Simulation summary

According to PBEsol, SnGeO4 [Pmmm] has a G_Hill of 98.18 GPa, a Young's modulus (Voigt–Reuss–Hill average) of 253.8 GPa, a ν_H of 0.292, a speed of sound (longitudinal, polycrystalline) of 7.183 km s⁻¹, a polycrystalline shear wave velocity of 3.890 km s⁻¹ and an elastic Debye temperature θ_D of 583.0 K.

At the SevenNet-l3i5+D3(BJ) (machine-learned potential) level, Hg3Sb2S2Cl8 [#12] shows a G_Hill of 9.39 GPa, a Young's modulus (Voigt–Reuss–Hill average) of 25.11 GPa, a Γ-point frequency of the computational cell's topmost phonon branch of 332.9 1/cm, a ν_H of 0.337, a speed of sound (longitudinal, polycrystalline) of 2.767 km s⁻¹ and a polycrystalline shear wave velocity of 1.371 km s⁻¹.

At the AM05 level, zinc-blende indium mononitride shows a G_Hill of 53.79 GPa, a Young's modulus (Voigt–Reuss–Hill average) of 142.2 GPa, a stiffness matrix element C11 of 171.1 GPa, a stiffness matrix element C12 of 113.3 GPa, a stiffness matrix element C44 of 81.48 GPa and a ν_H of 0.321.

At the PET-OMAD-S (machine-learned potential) level, NaAgCl2 [#123] shows a G_Hill of 13.55 GPa, a Young's modulus (Voigt–Reuss–Hill average) of 36.70 GPa, a stiffness matrix element C11 of 58.77 GPa, a stiffness matrix element C12 of 38.08 GPa, a stiffness matrix element C13 of 27.96 GPa and a stiffness matrix element C33 of 72.52 GPa.

At the MACE-MPA-0 (machine-learned potential) level, luzonite-type AlGa3As4 shows a G_Hill of 33.65 GPa, a Young's modulus (Voigt–Reuss–Hill average) of 86.81 GPa, an enthalpy of mixing ΔH_mix from the F-43m end members GaAs and AlAs of -1.264 meV per atom, a ν_H of 0.290, an empirically predicted hardness H_V of 5.081 GPa and a speed of sound (longitudinal, polycrystalline) of 4.912 km s⁻¹.

At the PBE level, Sc3InGa2N6 [#12] shows a G_Hill of 120.6 GPa, a Young's modulus (Voigt–Reuss–Hill average) of 296.9 GPa and a Γ-point frequency of the computational cell's topmost phonon branch of 571.5 1/cm.

According to PET-OMat-S (machine-learned potential), Ga3Al2AsSb4 [#44] has a G_Hill of 29.52 GPa, a Young's modulus (Voigt–Reuss–Hill average) of 73.48 GPa, a ν_H of 0.245 and an empirically predicted hardness H_V of 4.457 GPa.

According to PET-OMat-S (machine-learned potential), Ni2GeSi [P21/m] has a G_Hill of 55.37 GPa and a Young's modulus (Voigt–Reuss–Hill average) of 147.4 GPa.